{"compound": "Ru", "space_group": "P63/mmc", "system": "pair of substitutional manganese (replacing ruthenium) and interstitial carbon atoms, cell with 96 lattice sites, defect–defect distance 4.50 Å, 1 bridging host atom, C 6-fold coordinated to Ru", "method": "DFT-r2SCAN", "excess relaxation volume of the pair over the two separated defects combined [Å³]": -0.2, "largest shift in position of any host atom [angstrom]": 0.12, "Mn Bader charge [e]": 0.68, "d_min(Mn-Ru) [angstrom]": 2.58, "displacement of Mn from the ideal lattice site [angstrom]": 0.05, "C Bader charge [e]": -0.84}